formula & space group & system & functional & near-Fermi-level density of states (DOS, window half-width ≈ 0.4 eV) [states/eV per atom] \\
\hline
YAl$_6$ & P4/nbm & substitutional La on the Y site, 1 in 4 & HSE06 hybrid DFT & 0.212 \\